DFT results

formula, space group, theory, remark, E_f [eV/atom]
AgAlS2, Pm, PBE, doubtful: it includes the strain energy of another functional's geometry, -0.31
MnZn4, Im-3m, SevenNet-0 (machine-learned potential), not the ground state, 0.14
FeNiO2, P4/mmm, PBEsol, -, -0.73
Hf2MoO8Ti, P-4m2, r²SCAN, doubtful: it includes the strain energy of another functional's geometry, -3.19
ordered Al0.8Ga0.2N, R-3m, LDA, doubtful: it includes the strain energy of another functional's geometry, -1.56
HfN3Nb2, P-3m1, PBEsol, -, -1.48
HfK2O4Pb, P-3m1, RPBE, doubtful: it includes the strain energy of another functional's geometry, -1.41
La2MnAlO6, P4/mmm, PBEsol, -, -3.06